Relaxed structures from a DFT study of these cases:
- a Ge dangling bond (backed by two Ge and one Si) with added SH near the interface of SiO2 on relaxed Si0.25Ge0.75(001)
- a Ge dangling bond (backed by two Ge and one Si) near the interface of SiO2 on relaxed Si0.25Ge0.75(001)

They can include metastable forms and reference structures, such as a clean host or a free molecule. Learned potentials proposed many of the starting structures, and made any amorphous part.

A periodic cell (Ge70H4O72SSi66), relaxed in r2SCAN:
213
Lattice="11.2212 0 0 0 11.2212 0 0.0683 0.5976 30.4881" pbc="T T T"
O 10.399 5.515 0.009
O 11.144 0.354 0.324
Ge 6.619 1.136 0.504
Si 6.712 6.297 0.538
Ge 1.547 7.22 0.498
O 3.508 11.113 0.499
Si 4.753 4.814 0.636
O 6.424 7.899 0.57
Si 0.969 1.515 0.835
Si 10.088 10.405 0.79
Si 9.568 4.422 0.88
Si 5.593 8.854 1.63
Si 2.722 0.394 1.879
Ge 5.637 2.952 1.895
Ge 2.87 5.739 1.909
Ge 0.099 8.679 1.929
Ge 8.344 0.222 2.008
Ge 11.039 3.056 2.124
Ge 8.258 5.765 2.251
Ge 4.24 7.366 3.193
Ge 4.149 1.649 3.343
Ge 6.994 9.916 3.323
Ge 1.538 10.047 3.339
Ge 1.419 4.398 3.394
Ge 9.821 7.289 3.361
Ge 9.679 1.624 3.515
Ge 6.963 4.239 3.554
Ge 5.57 0.157 4.715
Ge 5.521 5.818 4.729
Si 2.879 8.647 4.744
Ge 11.212 0.161 4.755
Si 2.799 3.014 4.793
Ge 11.203 5.825 4.771
Si 8.428 8.635 4.776
Si 8.395 2.99 4.963
Ge 7.029 7.195 6.117
Ge 1.438 7.25 6.122
Si 4.209 10.002 6.147
Ge 6.976 1.546 6.201
Ge 1.409 1.597 6.152
Si 4.149 4.419 6.153
Si 9.825 4.407 6.194
Si 9.809 9.991 6.152
Ge 5.564 3.015 7.549
Ge 5.611 8.618 7.529
Ge 8.435 0.148 7.571
Ge 2.823 0.165 7.555
Ge 11.221 3.005 7.564
Ge 2.789 5.8 7.561
Ge 8.424 5.791 7.566
Ge 11.214 8.621 7.553
Ge 4.184 1.607 9.001
Ge 9.82 1.59 8.989
Ge 1.414 4.378 9.002
Ge 7.028 4.362 8.99
Ge 4.203 7.218 8.97
Ge 9.805 7.215 8.999
Ge 1.427 9.984 9.003
Ge 7.031 9.974 8.994
Si 2.824 3.013 10.397
Si 8.449 2.984 10.38
Ge 5.587 5.775 10.379
Ge 11.192 5.757 10.401
Si 2.837 8.599 10.391
Si 8.414 8.607 10.391
Ge 5.618 11.4 10.399
Ge 11.226 11.392 10.415
Si 9.792 9.974 11.741
Ge 1.45 1.623 11.797
Ge 7.068 1.612 11.792
Si 9.805 4.337 11.777
Si 4.196 4.38 11.769
Ge 1.437 7.166 11.76
Ge 7.014 7.196 11.768
Si 4.222 9.977 11.754
Ge 8.407 5.731 13.141
Ge 11.17 8.556 13.089
Ge 11.23 3.017 13.219
Ge 5.641 3.065 13.165
Ge 2.813 5.723 13.211
Ge 5.574 8.583 13.188
Ge 2.895 11.398 13.154
Ge 8.472 11.375 13.188
Ge 1.385 9.966 14.423
Ge 9.828 7.087 14.546
Ge 4.333 1.611 14.587
Ge 9.839 1.604 14.641
Ge 4.138 7.189 14.641
Ge 7.077 9.921 14.579
Ge 1.442 4.34 14.735
Ge 6.991 4.466 14.689
Si 8.505 8.522 15.925
Si 2.661 8.599 15.917
Si 8.425 3.024 15.991
Ge 0.084 11.351 15.968
Ge 5.757 11.366 16.003
Si 2.879 2.871 16.063
Ge 11.233 5.816 16.133
Ge 5.564 5.923 16.158
Ge 3.772 10.366 17.04
Si 10.311 9.5 17.099
Si 2.043 0.856 17.153
Si 7.231 1.54 17.345
Si 0.836 7.828 17.253
Si 4.276 4.287 17.398
Si 7.074 7.386 17.444
Ge 9.902 4.209 17.495
H 10.928 3.164 17.964
O 8.451 0.895 18.278
O 7.754 6.279 18.418
O 3.325 5.06 18.538
O 6.521 8.561 18.469
H 3.981 9.999 18.506
Si 5.567 2.652 18.551
O 9.887 9.904 18.643
O 1.879 0.795 18.817
O 1.033 7.697 18.902
O 4.382 1.601 18.999
Si 8.897 5.498 19.252
Si 9.04 11.073 19.371
O 0.918 5.214 19.677
Si 2.951 1.574 19.754
Si 2.404 4.611 19.796
O 9.967 6.598 19.804
O 2.296 3.029 19.895
O 6.258 3.159 19.926
Si 0.35 6.702 19.982
Si 6.691 9.167 19.965
O 7.733 10.397 20.058
O 10.04 0.586 20.438
O 8.178 4.814 20.546
O 5.246 9.686 20.514
Si 6.727 4.248 21.003
O 5.608 5.415 21.032
O 7.199 8.012 21.003
O 3.224 0.981 21.219
O 3.005 5.111 21.2
O 4.003 7.493 21.27
O 0.716 7.17 21.481
Si 4.258 5.963 21.716
Si 4.459 8.968 21.746
Si 10.612 11.43 21.919
O 10.11 9.91 22.131
O 3.159 9.795 22.209
O 0.995 11.433 22.225
O 6.817 3.477 22.408
Si 2.608 11.312 22.411
Si 6.991 7.978 22.612
O 5.579 8.747 22.928
O 9.913 1.199 22.98
O 6.975 6.451 23.135
Si 0.568 6.904 23.065
O 4.287 5.818 23.328
O 11.103 5.474 23.37
O 8.195 8.678 23.39
Si 9.722 9.135 23.484
O 10.803 7.983 23.731
O 1.996 6.998 23.803
O 3.19 0.564 23.851
Si 6.59 3.037 23.94
O 5.203 2.248 24.164
O 9.801 3.464 24.198
Si 9.336 1.943 24.286
O 7.725 1.954 24.328
Si 3.252 6.263 24.495
Si 10.178 4.96 24.591
Si 7.255 5.92 24.646
O 9.766 10.104 24.741
O 6.665 4.414 24.816
O 8.859 5.866 24.825
Si 4.119 1.333 24.943
O 2.789 4.944 25.294
O 3.972 7.306 25.493
O 9.867 1.265 25.662
O 3.135 2.354 25.715
O 6.597 7.005 25.667
O 11.011 4.962 25.969
Si 10.289 10.957 25.968
O 0.681 10.854 26.11
O 4.83 11.583 26.061
Si 3.193 3.819 26.374
Si 5.262 7.536 26.448
O 5.256 9.1 26.904
O 4.649 4.119 26.995
O 9.629 10.34 27.312
Si 4.574 10.532 27.299
O 2.952 10.401 27.353
Si 10.728 4.933 27.549
Si 1.48 11.015 27.514
O 2.191 3.84 27.619
O 5.148 6.6 27.762
O 1.447 1.339 27.929
O 9.19 5.345 27.855
O 10.976 3.448 28.175
Si 5.251 5.034 28.176
O 0.499 6.037 28.218
O 6.773 4.494 28.325
Si 1.241 2.843 28.441
O 0.674 10.157 28.633
H 2.863 8.703 28.741
Si 10.314 9.748 28.652
O 10.292 8.142 28.794
O 5.066 10.991 28.806
Si 8.068 5.172 28.999
Si 11.278 7.01 29.438
O 4.474 4.881 29.589
O 7.554 6.598 29.599
H 7.329 2.205 29.692
S 3.448 8.549 29.936
O 9.528 10.404 29.894
O 1.614 2.892 30.004
O 8.669 4.287 30.237
Si 5.049 11.195 30.476

A periodic cell (Ge70H4O72SSi66, charge +2), relaxed in r2SCAN:
213
Lattice="11.2212 0 0 0 11.2212 0 0.0683 0.5976 30.4881" pbc="T T T"
O 10.313 5.435 0.016
O 0.029 0.342 0.274
O 3.381 10.913 0.415
O 5.537 9.501 0.511
Ge 1.465 7.211 0.608
Ge 7.274 1.923 0.679
Si 4.742 4.896 0.715
Si 6.67 6.386 0.731
Si 1.05 1.518 0.801
Si 10.171 10.437 0.771
Si 9.561 4.403 1.019
Si 5.994 8.441 1.718
Si 2.757 0.334 1.847
Ge 5.669 3.124 2.045
Ge 2.918 5.807 1.987
Ge 0.103 8.728 2.003
Ge 8.54 0.323 2.063
Ge 11.128 3.038 2.142
Ge 8.278 5.781 2.376
Ge 4.245 1.556 3.299
Ge 4.364 7.332 3.291
Ge 7.123 9.922 3.296
Ge 1.488 4.402 3.419
Ge 9.895 7.274 3.44
Ge 1.613 10.046 3.385
Ge 9.844 1.637 3.632
Ge 7.019 4.282 3.731
Ge 5.657 0.115 4.717
Ge 0.112 0.151 4.849
Si 2.9 2.984 4.765
Ge 0.065 5.808 4.826
Si 2.968 8.647 4.78
Si 8.537 8.676 4.816
Ge 5.58 5.832 4.883
Si 8.481 2.969 5.037
Ge 7.044 1.512 6.233
Ge 1.518 1.617 6.193
Si 4.201 4.378 6.202
Si 9.892 4.414 6.249
Ge 1.52 7.247 6.157
Ge 7.107 7.252 6.175
Si 4.281 10.004 6.182
Si 9.898 9.996 6.218
Ge 2.906 0.176 7.593
Ge 0.073 3.008 7.599
Ge 5.625 2.986 7.581
Ge 2.841 5.777 7.596
Ge 8.489 5.811 7.603
Ge 0.069 8.609 7.596
Ge 5.671 8.638 7.584
Ge 8.498 11.357 7.62
Ge 4.25 1.603 9.049
Ge 9.882 1.591 9.014
Ge 1.463 4.38 9.046
Ge 7.082 4.364 9.001
Ge 4.258 7.208 8.991
Ge 9.867 7.219 9.039
Ge 1.492 9.991 9.027
Ge 7.082 9.981 9.046
Si 2.87 3.008 10.425
Si 8.499 2.988 10.389
Ge 5.636 5.768 10.397
Ge 11.234 5.753 10.435
Si 2.886 8.592 10.405
Si 8.462 8.604 10.421
Ge 0.057 11.389 10.437
Ge 5.669 11.4 10.443
Ge 1.488 1.622 11.82
Ge 7.116 1.621 11.809
Si 9.838 4.336 11.798
Si 4.236 4.381 11.786
Ge 1.477 7.168 11.774
Ge 7.056 7.191 11.787
Si 4.259 9.97 11.772
Si 9.835 9.975 11.759
Ge 11.201 8.547 13.101
Ge 0.035 3.013 13.231
Ge 5.677 3.065 13.172
Ge 2.841 5.721 13.216
Ge 8.437 5.726 13.16
Ge 5.604 8.576 13.198
Ge 2.922 11.386 13.166
Ge 8.51 11.378 13.195
Ge 1.404 9.959 14.432
Ge 4.357 1.61 14.579
Ge 9.855 7.085 14.561
Ge 4.151 7.192 14.64
Ge 7.106 9.923 14.574
Ge 9.858 1.607 14.65
Ge 1.458 4.347 14.738
Ge 7.011 4.466 14.696
Si 8.518 8.522 15.923
Si 2.674 8.593 15.926
Si 2.888 2.864 16.038
Si 8.438 3.023 15.993
Ge 0.087 11.339 15.96
Ge 5.769 11.361 15.984
Ge 5.562 5.914 16.141
Ge 11.252 5.814 16.151
Ge 3.789 10.368 17.023
Si 2.05 0.846 17.115
Si 10.315 9.499 17.112
Si 7.213 1.544 17.322
Si 0.85 7.832 17.274
Si 4.256 4.292 17.376
Si 7.055 7.383 17.409
Ge 9.908 4.204 17.501
H 10.925 3.157 17.978
O 8.413 0.884 18.262
O 7.736 6.272 18.372
O 6.469 8.547 18.423
Si 5.545 2.663 18.518
O 3.278 5.061 18.494
H 3.996 10.025 18.492
O 9.875 9.916 18.645
O 1.87 0.769 18.772
O 1.04 7.709 18.924
O 4.365 1.618 18.987
Si 8.88 5.518 19.225
Si 8.984 11.062 19.36
O 0.869 5.216 19.643
Si 2.918 1.574 19.711
Si 2.351 4.599 19.744
O 2.232 3.017 19.821
O 9.939 6.637 19.754
O 6.268 3.19 19.866
Si 6.63 9.143 19.924
Si 0.318 6.704 19.973
O 7.678 10.365 20.023
O 9.939 0.588 20.455
O 8.154 4.865 20.529
O 5.188 9.663 20.48
Si 6.695 4.293 20.943
O 7.128 7.971 20.949
O 5.552 5.438 20.965
O 3.17 0.981 21.178
O 2.958 5.07 21.157
O 3.898 7.484 21.216
O 0.638 7.119 21.498
Si 4.192 5.957 21.651
Si 4.386 8.946 21.7
Si 10.531 11.411 21.916
O 10.037 9.892 22.143
O 0.919 11.41 22.149
O 3.11 9.798 22.187
O 6.775 3.521 22.347
Si 2.523 11.306 22.34
Si 6.914 7.921 22.553
O 5.5 8.681 22.883
O 9.873 1.159 23.026
O 6.917 6.394 23.087
Si 0.481 6.868 23.079
O 4.228 5.816 23.269
O 8.113 8.611 23.34
O 11.031 5.439 23.429
Si 9.626 9.092 23.47
O 10.725 7.96 23.742
O 3.032 0.608 23.793
Si 6.496 3.037 23.846
O 1.915 6.959 23.808
O 5.086 2.271 24.01
O 7.602 1.93 24.234
Si 9.211 1.908 24.282
O 9.72 3.417 24.262
Si 3.188 6.214 24.44
Si 10.092 4.918 24.63
Si 7.177 5.87 24.597
Si 4.038 1.351 24.81
O 6.562 4.376 24.783
O 8.769 5.82 24.848
O 9.578 10.034 24.754
O 2.772 4.874 25.236
O 3.886 7.227 25.488
O 6.524 6.95 25.626
O 9.612 1.214 25.699
O 3.163 2.325 25.752
O 4.782 11.527 25.843
O 10.885 4.931 26.042
O 0.493 10.905 26.019
Si 10.091 10.921 25.95
Si 3.172 3.808 26.362
Si 5.197 7.488 26.381
O 5.178 9.07 26.766
Si 4.428 10.479 27.013
O 4.582 4.16 27.079
O 2.806 10.327 27.075
O 9.53 10.268 27.331
Si 1.371 11.009 27.357
O 2.107 3.829 27.559
Si 10.671 4.885 27.622
O 5.122 6.652 27.775
O 1.427 1.299 27.887
O 9.152 5.303 28.044
Si 5.179 5.1 28.233
O 10.939 3.404 28.255
O 0.459 5.998 28.272
Si 1.226 2.804 28.413
O 6.696 4.556 28.475
O 0.651 10.11 28.518
Si 10.286 9.718 28.639
O 4.785 10.959 28.57
H 2.624 8.979 28.662
O 10.259 8.119 28.87
Si 7.989 5.227 29.139
Si 11.22 6.962 29.481
H 6.993 2.081 29.742
O 4.423 5.009 29.671
S 3.335 8.568 29.732
O 7.555 6.66 29.78
O 9.574 10.415 29.909
O 1.693 2.862 29.958
Si 4.372 10.507 30.066
O 8.508 4.215 30.425

A periodic cell (Ge70H4O72SSi66, charge +2), relaxed in r2SCAN:
213
Lattice="11.2212 0 0 0 11.2212 0 0.0683 0.5976 30.4881" pbc="T T T"
O 10.461 5.553 0.089
O 11.176 0.325 0.362
Ge 6.703 1.206 0.462
Ge 1.608 7.243 0.471
O 5.588 9.417 0.494
O 3.635 11.107 0.465
Si 4.775 4.829 0.695
Si 6.68 6.369 0.716
Si 1.01 1.498 0.802
Si 10.108 10.385 0.792
Si 9.591 4.45 0.891
Si 5.941 8.39 1.711
Si 2.808 0.374 1.814
Ge 5.684 2.948 1.911
Ge 2.876 5.737 1.922
Ge 0.14 8.656 1.935
Ge 8.348 0.189 2.014
Ge 11.057 3.028 2.114
Ge 8.309 5.745 2.332
Ge 4.285 7.272 3.239
Ge 4.209 1.607 3.32
Ge 7.095 9.812 3.331
Ge 1.604 10.03 3.295
Ge 1.451 4.36 3.377
Ge 9.892 7.26 3.387
Ge 9.71 1.585 3.5
Ge 7.008 4.192 3.582
Ge 0.053 0.13 4.747
Si 2.925 8.615 4.747
Ge 5.614 11.299 4.698
Si 2.853 2.974 4.787
Ge 0.035 5.776 4.799
Ge 5.56 5.769 4.783
Si 8.511 8.598 4.836
Si 8.435 2.934 4.994
Ge 1.454 1.573 6.141
Ge 1.489 7.216 6.117
Ge 7.076 7.16 6.133
Si 4.247 9.963 6.146
Ge 7.011 1.477 6.192
Si 4.192 4.363 6.165
Si 9.861 4.37 6.2
Si 9.885 9.969 6.166
Ge 0.043 2.972 7.584
Ge 5.6 2.959 7.573
Ge 2.837 5.768 7.585
Ge 8.46 5.756 7.597
Ge 0.049 8.586 7.584
Ge 5.649 8.585 7.557
Ge 8.482 11.329 7.598
Ge 2.865 11.358 7.57
Ge 4.217 1.569 9.016
Ge 9.854 1.566 8.996
Ge 7.059 4.326 8.994
Ge 1.451 4.352 9.007
Ge 4.239 7.189 8.981
Ge 9.843 7.187 9.005
Ge 7.065 9.945 9.004
Ge 1.472 9.961 9.012
Si 2.853 2.986 10.425
Si 8.48 2.958 10.409
Ge 5.622 5.747 10.41
Ge 11.228 5.734 10.427
Si 2.871 8.573 10.422
Si 8.446 8.577 10.419
Ge 0.039 11.369 10.44
Ge 5.652 11.371 10.432
Ge 1.473 1.602 11.814
Ge 7.093 1.593 11.808
Si 9.833 4.321 11.791
Si 4.221 4.358 11.784
Ge 1.465 7.145 11.773
Ge 7.042 7.176 11.787
Si 4.252 9.952 11.771
Si 9.819 9.955 11.752
Ge 11.193 8.535 13.117
Ge 0.03 3.001 13.249
Ge 5.668 3.048 13.194
Ge 2.834 5.705 13.237
Ge 8.435 5.715 13.173
Ge 5.598 8.565 13.22
Ge 2.919 11.379 13.18
Ge 8.498 11.358 13.213
Ge 1.405 9.95 14.437
Ge 4.35 1.597 14.602
Ge 9.848 7.077 14.572
Ge 7.099 9.913 14.598
Ge 9.854 1.592 14.662
Ge 7.009 4.459 14.709
Ge 4.147 7.18 14.656
Ge 1.456 4.333 14.757
Si 8.519 8.516 15.947
Si 2.676 8.591 15.94
Si 8.443 3.022 16.013
Ge 0.096 11.334 15.978
Ge 5.768 11.358 16.022
Si 2.898 2.862 16.071
Ge 11.246 5.808 16.168
Ge 5.572 5.915 16.168
Si 10.317 9.498 17.131
Ge 3.785 10.361 17.056
Si 2.056 0.849 17.151
Si 0.848 7.832 17.279
Si 7.228 1.548 17.356
Si 4.272 4.297 17.411
Si 7.064 7.391 17.448
Ge 9.911 4.202 17.53
H 10.935 3.153 17.988
O 8.449 0.892 18.264
O 7.746 6.268 18.392
O 3.295 5.089 18.505
O 6.496 8.562 18.456
H 3.991 10.001 18.521
Si 5.563 2.666 18.571
O 9.887 9.919 18.66
O 1.877 0.792 18.802
O 1.049 7.716 18.919
O 4.375 1.614 18.997
Si 8.891 5.523 19.257
Si 9.016 11.081 19.383
Si 2.934 1.592 19.743
O 0.892 5.234 19.659
O 2.272 3.047 19.829
Si 2.379 4.631 19.772
O 9.957 6.642 19.763
O 6.276 3.18 19.925
Si 0.337 6.723 19.989
Si 6.652 9.173 19.959
O 7.697 10.4 20.034
O 9.987 0.617 20.45
O 8.171 4.859 20.549
O 5.205 9.695 20.491
Si 6.721 4.286 21.005
O 5.579 5.431 21.013
O 7.157 8.015 20.989
O 3.188 1.012 21.207
O 2.987 5.116 21.172
O 3.961 7.511 21.255
O 0.676 7.176 21.491
Si 4.228 5.981 21.7
Si 4.414 8.988 21.732
Si 10.559 11.461 21.934
O 10.053 9.942 22.138
O 3.122 9.827 22.194
O 0.946 11.457 22.193
O 6.841 3.528 22.407
Si 2.554 11.341 22.388
Si 6.942 7.987 22.601
O 5.537 8.768 22.909
O 9.876 1.23 23.004
O 6.912 6.464 23.132
Si 0.519 6.922 23.078
O 4.244 5.835 23.31
O 11.046 5.498 23.386
O 8.151 8.672 23.376
Si 9.668 9.152 23.484
O 10.766 8.017 23.733
O 3.103 0.632 23.821
O 1.951 7.01 23.802
Si 6.555 3.075 23.925
O 5.151 2.298 24.063
O 7.68 1.996 24.345
Si 9.293 1.963 24.317
O 9.791 3.476 24.269
Si 3.224 6.301 24.481
Si 10.129 4.991 24.615
Si 7.196 5.941 24.645
O 9.671 10.112 24.748
O 6.591 4.441 24.821
O 8.797 5.878 24.832
Si 4.082 1.392 24.865
O 2.802 4.998 25.326
O 3.939 7.381 25.444
O 9.802 1.264 25.691
O 3.155 2.402 25.718
O 6.553 7.03 25.674
O 4.824 11.605 25.917
O 10.954 5.056 26.001
Si 10.224 10.952 25.967
O 0.618 10.833 26.083
Si 3.191 3.859 26.39
Si 5.215 7.602 26.412
O 5.223 9.164 26.868
O 4.625 4.158 27.073
Si 4.541 10.613 27.177
O 9.586 10.325 27.324
O 2.927 10.502 27.294
Si 1.434 11.043 27.467
O 2.143 3.862 27.601
Si 10.697 5.029 27.579
O 5.048 6.692 27.746
O 1.313 1.373 27.868
O 9.197 5.541 27.945
O 10.918 3.537 28.208
Si 5.22 5.146 28.191
O 0.526 6.08 28.255
Si 1.172 2.874 28.401
O 6.769 4.703 28.354
Si 10.308 9.761 28.649
O 0.66 10.183 28.616
O 5.072 11.197 28.625
H 2.911 8.088 28.653
O 10.291 8.162 28.857
Si 8.04 5.387 29.056
Si 0.075 7.042 29.471
O 4.489 4.989 29.637
H 7.508 2.359 29.745
O 7.518 6.796 29.73
S 3.418 8.591 29.79
O 9.526 10.415 29.906
O 1.596 2.876 29.963
O 8.619 4.435 30.264
Si 5.149 11.374 30.25

A periodic cell (Ge70H4O72SSi66, charge +1, net moment 1 μB), relaxed in r2SCAN:
213
Lattice="11.2212 0 0 0 11.2212 0 0.0683 0.5976 30.4881" pbc="T T T"
O 10.539 5.561 0.137
O 11.199 0.31 0.333
O 3.393 10.946 0.413
Ge 7.072 1.556 0.648
Ge 1.566 7.236 0.638
O 5.523 9.468 0.581
Si 4.825 4.833 0.723
Si 6.694 6.4 0.722
Si 0.999 1.507 0.799
Si 10.132 10.391 0.826
Si 9.612 4.472 0.922
Si 2.748 0.358 1.839
Si 5.973 8.394 1.774
Ge 5.725 3.024 2.023
Ge 2.962 5.743 1.976
Ge 0.119 8.698 2.025
Ge 8.446 0.198 2.107
Ge 11.07 3.033 2.116
Ge 8.309 5.762 2.342
Ge 4.231 1.569 3.307
Ge 4.349 7.284 3.315
Ge 1.47 4.36 3.395
Ge 9.894 7.248 3.449
Ge 7.114 9.827 3.374
Ge 1.613 10.051 3.382
Ge 9.788 1.598 3.583
Ge 7.035 4.25 3.678
Ge 5.633 11.306 4.712
Ge 0.082 0.146 4.826
Si 2.873 2.959 4.774
Ge 0.065 5.775 4.817
Si 2.955 8.63 4.778
Ge 5.597 5.782 4.867
Si 8.531 8.606 4.866
Si 8.475 2.948 5.018
Ge 1.508 7.223 6.15
Ge 7.032 1.491 6.214
Ge 1.492 1.59 6.193
Si 4.197 4.352 6.193
Si 9.89 4.379 6.243
Ge 7.101 7.188 6.2
Si 4.272 9.978 6.186
Si 9.893 9.975 6.216
Ge 2.89 0.148 7.589
Ge 0.062 2.982 7.604
Ge 5.618 2.958 7.574
Ge 2.843 5.76 7.586
Ge 8.489 5.762 7.615
Ge 0.064 8.588 7.593
Ge 5.666 8.606 7.581
Ge 8.489 11.342 7.609
Ge 4.239 1.579 9.042
Ge 9.869 1.569 9.016
Ge 7.074 4.328 9.008
Ge 1.461 4.361 9.036
Ge 4.25 7.187 8.992
Ge 9.861 7.195 9.034
Ge 1.485 9.966 9.029
Ge 7.078 9.96 9.036
Si 2.867 2.991 10.419
Si 8.491 2.961 10.399
Ge 5.632 5.746 10.394
Ge 11.234 5.735 10.43
Si 2.882 8.572 10.409
Si 8.458 8.585 10.415
Ge 0.049 11.368 10.435
Ge 5.663 11.379 10.435
Ge 1.483 1.606 11.813
Ge 7.107 1.597 11.812
Si 9.835 4.321 11.795
Si 4.232 4.362 11.784
Ge 1.471 7.15 11.774
Ge 7.05 7.175 11.782
Si 4.257 9.954 11.77
Si 9.828 9.956 11.759
Ge 11.198 8.534 13.1
Ge 0.033 2.999 13.228
Ge 5.672 3.048 13.172
Ge 2.838 5.705 13.214
Ge 8.435 5.714 13.157
Ge 5.603 8.562 13.195
Ge 2.92 11.375 13.161
Ge 8.504 11.359 13.198
Ge 1.401 9.951 14.426
Ge 4.352 1.596 14.58
Ge 9.854 1.595 14.647
Ge 9.85 7.077 14.559
Ge 4.147 7.18 14.634
Ge 7.101 9.909 14.579
Ge 1.455 4.333 14.736
Ge 7.007 4.454 14.691
Si 8.519 8.515 15.929
Si 2.674 8.586 15.919
Si 2.887 2.855 16.041
Si 8.435 3.014 15.991
Ge 0.089 11.335 15.959
Ge 5.766 11.35 15.991
Ge 11.25 5.806 16.145
Ge 5.561 5.908 16.136
Ge 3.783 10.359 17.028
Si 2.049 0.841 17.122
Si 10.315 9.5 17.114
Si 7.213 1.538 17.326
Si 0.847 7.829 17.258
Si 4.255 4.29 17.373
Si 7.051 7.38 17.406
Ge 9.903 4.202 17.497
H 10.916 3.156 17.986
O 8.412 0.888 18.278
O 7.723 6.269 18.376
O 6.47 8.551 18.419
Si 5.548 2.665 18.519
O 3.269 5.066 18.482
H 3.983 10.011 18.497
O 9.892 9.929 18.651
O 1.872 0.773 18.782
O 1.044 7.708 18.908
O 4.367 1.621 18.992
Si 8.877 5.519 19.219
Si 8.994 11.068 19.371
O 0.862 5.22 19.641
Si 2.921 1.582 19.716
Si 2.347 4.609 19.736
O 9.936 6.645 19.738
O 2.236 3.026 19.823
O 6.278 3.186 19.868
Si 6.634 9.145 19.919
Si 0.315 6.713 19.958
O 7.692 10.356 20.029
O 9.941 0.602 20.471
O 8.157 4.87 20.528
O 5.194 9.677 20.475
Si 6.701 4.293 20.943
O 7.118 7.965 20.941
O 5.549 5.432 20.955
O 2.952 5.095 21.142
O 3.176 0.999 21.187
O 3.917 7.496 21.222
O 0.636 7.154 21.474
Si 4.196 5.963 21.647
Si 4.397 8.963 21.701
Si 10.54 11.444 21.936
O 3.118 9.812 22.185
O 10.036 9.931 22.171
O 0.93 11.428 22.16
O 6.791 3.53 22.35
Si 2.536 11.322 22.353
Si 6.914 7.925 22.548
O 5.515 8.711 22.881
O 9.904 1.212 23.042
O 6.888 6.404 23.088
Si 0.472 6.878 23.052
O 4.225 5.805 23.259
O 8.134 8.59 23.318
O 10.972 5.462 23.351
Si 9.63 9.103 23.481
O 10.751 7.989 23.738
O 3.054 0.616 23.804
O 1.903 6.918 23.782
Si 6.513 3.053 23.853
O 5.117 2.261 24.002
Si 9.254 1.937 24.324
O 7.646 1.98 24.254
O 9.799 3.433 24.374
Si 3.192 6.22 24.432
Si 10.106 4.974 24.623
Si 7.158 5.888 24.603
Si 4.062 1.363 24.822
O 6.543 4.394 24.782
O 8.751 5.829 24.826
O 9.535 10.023 24.776
O 2.82 4.899 25.27
O 3.881 7.292 25.422
O 6.505 6.971 25.628
O 9.637 1.197 25.718
O 3.186 2.349 25.747
O 4.814 11.553 25.858
O 10.963 5.135 25.985
O 0.494 10.839 26.004
Si 10.091 10.897 25.967
Si 3.218 3.82 26.39
Si 5.166 7.519 26.366
O 5.156 9.096 26.761
Si 4.443 10.52 27.042
O 4.643 4.139 27.084
O 2.818 10.436 27.103
Si 1.354 11.062 27.346
O 9.539 10.268 27.356
O 2.157 3.851 27.586
Si 10.715 5.064 27.568
O 5.034 6.666 27.738
O 1.296 1.381 27.775
O 9.222 5.592 27.933
O 10.92 3.551 28.15
Si 5.239 5.126 28.208
O 6.801 4.723 28.348
O 0.566 6.074 28.276
Si 1.163 2.87 28.368
O 0.662 10.194 28.545
O 4.836 10.973 28.59
Si 10.31 9.747 28.672
H 2.575 9.079 28.75
O 10.35 8.152 28.884
Si 8.068 5.426 29.051
Si 0.135 7.035 29.502
O 4.529 4.978 29.66
O 7.539 6.828 29.725
S 3.376 8.625 29.733
O 1.582 2.84 29.924
O 9.558 10.399 29.936
Si 4.419 10.546 30.099
O 8.683 4.476 30.234
H 6.184 1.302 30.272
